formula; space group; system; method; remark; apparent carrier density from the size of the mean Hall coefficient at 295 K [×10²² cm⁻³]; Hall mobility at 295 K per nm of mean free path [cm²/(V s)]
ordered Mg0.5Cd0.5Ag; Fm-3m; r²SCAN geometry; r2SCAN + Boltzmann transport with a constant mean free path; this method missed its lab check; 10.4; 0.638
Ta6Ga5; P6_3/mmc; r²SCAN geometry; LAK + Boltzmann transport with a constant mean free path; the same calculation in r2SCAN missed its lab check; 0.890; 3.28
Sc3Ni4Ge4; Immm; r2SCAN structure, axes a < b < c; PBEsol + Boltzmann transport with a constant mean free path; the same calculation in r2SCAN missed its lab check; 5.50; 0.530
ZrNi2Si2; I4/mmm; r2SCAN structure; LAK + Boltzmann transport with a constant mean free path; the same calculation in r2SCAN missed its lab check; 8.64; 0.741
CaIrSn2; Cmcm; r2SCAN structure, axes a < c < b; PBEsol + Boltzmann transport with a constant mean free path; the same calculation in r2SCAN missed its lab check; 1.69; 1.85
ZrTiAs; I4/mmm; r²SCAN geometry; r2SCAN + Boltzmann transport with a constant mean free path; "this method missed its lab check; so anisotropic that a polycrystal's value can lie far from the mean"; 0.718; 4.95
fluorite-type platinum dialuminide; Fm-3m; r²SCAN geometry; HSE06 + Boltzmann transport with a constant mean free path; the same calculation in r2SCAN missed its lab check; 12.0; 0.640
Cu3Al; Pmmn; r2SCAN-relaxed structure, a < c < b; LAK + Boltzmann transport with a constant mean free path; the same calculation in r2SCAN missed its lab check; 12.1; 0.662
YRh3Si2; P6/mmm; r²SCAN geometry; LAK + Boltzmann transport with a constant mean free path; "the same calculation in r2SCAN missed its lab check; so anisotropic that a polycrystal's value can lie far from the mean"; 1.73; 2.15
Mo3Ni2N; P4_132; r²SCAN geometry; r2SCAN + Boltzmann transport with a constant mean free path; "this method missed its lab check; may not be converged; the bands' parts of the mean Hall coefficient nearly cancel, so unequal scattering could change even its sign"; 5.40; 0.284
YGa6; P4/nbm; r²SCAN geometry; r2SCAN+SOC + Boltzmann transport with a constant mean free path; "the same calculation in r2SCAN missed its lab check; so anisotropic that a polycrystal's value can lie far from the mean"; 1.86; 1.30
body-centered cubic rubidium; -; r²SCAN geometry; r2SCAN + Boltzmann transport with a constant mean free path; this method missed its lab check; 1.05; 2.24
Ag2ScAl; Fm-3m; r²SCAN geometry; r2SCAN+SOC + Boltzmann transport with a constant mean free path; the same calculation in r2SCAN missed its lab check; 2.26; 1.95
FeB-type titanium monoboride; -; r2SCAN-relaxed structure, b < c < a; LAK + Boltzmann transport with a constant mean free path; "the same calculation in r2SCAN missed its lab check; so anisotropic that a polycrystal's value can lie far from the mean"; 7.62; 0.777
Pd5Bi2; C2/m; r2SCAN-relaxed structure, b < c < a; HSE06 + Boltzmann transport with a constant mean free path; the same calculation in r2SCAN missed its lab check; 12.3; 0.278
Ca5Ag3; I4/mcm; r²SCAN geometry; r2SCAN + Boltzmann transport with a constant mean free path; this method missed its lab check; 1.21; 2.47